Calculated properties

Formula; System; Method; Remark; log10(net TOF / s⁻¹) at 150 °C, without competing reactions; log10(net TOF / s⁻¹) at 250 °C, without competing reactions; log10(net TOF / s⁻¹) at 350 °C, without competing reactions
a-HfO₂ with an OH site density of 6.7 sites/nm²; "reaction [C2H3O2]* + Hf(MeCp)2Me2 → Me* + [C2H3O2]Hf(MeCp)2Me* (Hf(MeCp)2Me2 = dimethylbis(methylcyclopentadienyl)hafnium) at a full inhibitor layer of acetic acid (bound by AcOH + OH* → C2H3O2* + H2O; 6.7 per nm²), 10 Pa gas pressure, 1.19 nm² cell"; transition-state theory on optB88-vdW//r2SCAN+rVV10; "not checked against measurements; from a constrained structure, not a true saddle; one patch of a glass that a learned potential made; other bonds change too; the product can fall back, so it assumes a further step that takes 1 s; with estimated vibrations"; -24.4; -22.8; -21.8